Calculated properties

Al2AsBi [I-42d, tetragonal] by RPBE → adsorption energy of N by RPBE 0.83 eV
Ga3S11TeY15 [P1, triclinic] by RPBE (remark: −0.36 eV and −0.55 eV on other faces) → adsorption energy of N by RPBE -0.24 eV
Cu2ThZn3 [P6/mmm, hexagonal], (10-10) slab by RPBE → adsorption energy of N by RPBE -2.09 eV
GaS4Sc5 [I4/m, tetragonal] by RPBE (remark: −0.84 eV on another face) → adsorption energy of N by RPBE -0.09 eV